Simulation summary

Within r²SCAN, Zr₄GaC₃ (P6₃/mmc) is found to have an avg. Bader charge (Zr) of 1.84 e, an avg. Bader charge (Ga) of -1.10 e and an avg. Bader charge (C) of -2.09 e.